{"formula": "Mg₃Zn₈Sn", "sg": "P3m1", "case": "neutral Sn-on-Mg antisite defect (next to 3 Mg, 1 Sn and 12 Zn), 36-atom cell", "xc": "r2SCAN+D3(BJ)", "density of states within about 0.4 eV of the Fermi level [states/eV per atom]": 0.276}
{"formula": "Ti₂V₂CN₃", "sg": "R3̄m", "case": "N-site O (next to 6 V), 1 in 12", "xc": "DFT (PBEsol)", "density of states within about 0.4 eV of the Fermi level [states/eV per atom]": 0.453}
{"formula": "Ag₂SO₃", "sg": "P2₁/c", "case": "(001) slab, 9.4 Å film", "xc": "DFT (PBEsol)", "surface energy [J/m²]": 0.29}
{"formula": "BaSrSbI", "sg": "R3m", "case": "(112̄0) slab, 4.9 Å film", "xc": "MS1", "remark": "doubtful: it includes the strain energy of another functional's geometry", "surface energy [J/m²]": 0.42}
{"formula": "YTi₂Co₃", "sg": "P4/mmm", "case": "Ti-site Hf, 1 in 8", "xc": "PET-OMat-S (machine-learned potential)", "substitution energy [eV]": 0.06}
{"formula": "FrNa2P", "sg": "Pmmn", "case": "(100) surface, 7.4 Å film", "xc": "HSE06 hybrid DFT", "ionization energy [eV]": 2.82}
{"formula": "Ti₃Nb₂W₂N₇", "sg": "P3m1", "xc": "r2SCAN+D3(BJ)-ATM+SOC", "density of states within about 0.4 eV of the Fermi level [states/eV per atom]": 0.356}
{"formula": "Ti₄SnBiN₂", "sg": "P6̄m2", "case": "neutral vacant Bi site, 32-atom cell", "xc": "MVS", "density of states within about 0.4 eV of the Fermi level [states/eV per atom]": 0.594}
{"formula": "HfAg3S4", "sg": "P-43m", "case": "Zr substituting for Hf, 1 in 4", "xc": "HSE06 hybrid DFT", "substitution energy [eV]": -0.01}
{"formula": "ordered Mg₀.₅Cd₀.₂₅Zn₀.₂₅Se", "sg": "P3m1", "case": "(112̄0) slab, 8.3 Å film", "xc": "HSE06 hybrid DFT", "mean distance to the nearest neighbour [Å]": 2.492, "distance between the film's outermost nuclei [Å]": 6.886, "shortest distance between two atoms [Å]": 2.392}
{"formula": "Fe₂Pd₃Ni₃", "sg": "Pmmm", "case": "neutral O interstitial, 32-atom cell", "xc": "DFT (PBEsol)", "largest shift of a host atom [Å]": 0.255}
{"formula": "Ga₃PAsSb", "sg": "P3m1", "case": "neutral vacant As site (site 2 of 2), 36-atom cell, from the pure elements", "xc": "DFT (PBEsol)", "remark": "doubtful", "formation energy [eV]": 2.16}
{"formula": "Ni₂AuCuSn₄", "sg": "P3̄m1", "case": "(101̄0) slab, 10.5 Å film", "xc": "AM05", "remark": "doubtful: it includes the strain energy of another functional's geometry", "surface energy [J/m²]": 1.18}
{"formula": "ZnMoO₄", "sg": "C2/m", "case": "O-site Cl (site 3 of 5), 1 in 16", "xc": "DFT (PBEsol)", "remark": "doubtful: two programs disagree under PBEsol", "largest spin moment on one atom [μB]": 0.414}
{"formula": "Ru₂Ag₃Cu₃", "sg": "C2/m", "xc": "HSE12", "computed band gap [eV]": 0.00}
{"formula": "CsVO₃", "sg": "Pbcm", "case": "(010) slab, 12.1 Å film", "xc": "DFT (PBEsol)", "electron affinity [eV]": 3.04}